First-principles data

F at the Σ9 (221)[1-10] symmetric tilt grain boundary in fcc Ir, substituting for Ir, 4.51 solute atoms per nm²
functional: LAK + Landauer transport
remark: the same calculation in r2SCAN missed its lab check on pure metals' clean boundaries; the solute changed the boundary's structure; may not be converged
specific resistance added to the clean boundary's: 0.199 fΩ m²
specific resistance: 0.874 fΩ m²
mean electron reflection probability: 62.7 %
Landauer conductance per area: 0.7178 ×10¹⁵ S/m²